Computed values

Ca-Ru-Zn compound Ca3Ru2Zn9 (Immm); r²SCAN; mean Bader charge (Ca): 1.37 e; mean Bader charge (Ru): -0.82 e; mean Bader charge (Zn): -0.27 e
Rb2NaLi2ReO6 (C2/m); r²SCAN; mean Bader charge (Rb): 0.85 e; mean Bader charge (Na): 0.89 e; mean Bader charge (Li): 0.89 e; mean Bader charge (Re): 3.08 e; mean Bader charge (O): -1.24 e
lanthanum bismuth oxide (La6BiO12) (R-3); r²SCAN; mean Bader charge (La): 2.15 e; mean Bader charge (Bi): 2.56 e; mean Bader charge (O): -1.29 e
CaFe2AsP (I4mm); r²SCAN; mean Bader charge (Ca): 1.46 e; mean Bader charge (Fe): 0.45 e; mean Bader charge (As): -1.13 e; mean Bader charge (P): -1.23 e
La4CuAl (P21/m); r²SCAN; mean Bader charge (La): 0.77 e; mean Bader charge (Cu): -1.51 e; mean Bader charge (Al): -1.58 e
barium rhodium oxide (Ba6Rh5O15) (R32); r²SCAN; mean Bader charge (Ba): 1.61 e; mean Bader charge (Rh): 1.38 e; mean Bader charge (O): -1.10 e
potassium actinium uranium sulfide (K2Ac2US6) (C2/m); r2SCAN+rVV10; mean Bader charge (K): 0.82 e; mean Bader charge (Ac): 2.06 e; mean Bader charge (U): 2.15 e; mean Bader charge (S): -1.32 e
Sr-Be compound SrBe13 (Fm-3c); r²SCAN; mean Bader charge (Sr): 1.25 e; mean Bader charge (Be): -0.10 e
Al2 Co1 Ir2 Zn1 Zr3 (Amm2); r²SCAN; mean Bader charge (Zr): 1.63 e; mean Bader charge (Co): -2.26 e; mean Bader charge (Ir): -2.59 e; mean Bader charge (Zn): -0.21 e; mean Bader charge (Al): 1.38 e
francium silver aluminum chloride (Fr2AgAlCl6) (Fm-3m); r2SCAN+rVV10; mean Bader charge (Fr): 0.88 e; mean Bader charge (Ag): 0.67 e; mean Bader charge (Al): 2.46 e; mean Bader charge (Cl): -0.82 e
AlSeCl7 (P1); r2SCAN+rVV10; mean Bader charge (Al): 2.46 e; mean Bader charge (Se): 1.35 e; mean Bader charge (Cl): -0.54 e
Li2Sr3Mg2Bi4 (P-3m1); r2SCAN+rVV10; mean Bader charge (Li): 0.85 e; mean Bader charge (Sr): 1.39 e; mean Bader charge (Mg): 1.52 e; mean Bader charge (Bi): -2.23 e
Ca-Ir-Sn compound CaIrSn3 (I4mm); r²SCAN; mean Bader charge (Ca): 1.45 e; mean Bader charge (Ir): -1.47 e; mean Bader charge (Sn): 0.01 e
VAgAl2 (P4/mmm); r²SCAN; mean Bader charge (V): 0.30 e; mean Bader charge (Ag): -0.68 e; mean Bader charge (Al): 0.19 e
Sc-Zr-Ir compound Sc5ZrIr4 (P4/mmm); r²SCAN; mean Bader charge (Sc): 1.55 e; mean Bader charge (Zr): -0.65 e; mean Bader charge (Ir): -1.77 e
Li2ZrSe3 (C2/m); r²SCAN; mean Bader charge (Li): 0.90 e; mean Bader charge (Zr): 2.08 e; mean Bader charge (Se): -1.30 e